DFT results

r2SCAN with HSE06 band edges gives the SiO2/Nb3W interface (remark: a learned potential made the glass; doubtful) a hole injection barrier of 5.318 eV. r2SCAN+rVV10 with HSE06 band edges gives a Ti5Si3(10-10) contact to Bi4Ge3O12(110) (remark: this method failed a lab check: a barrier's change between two metals on one substrate) a hole injection barrier of 3.06 eV.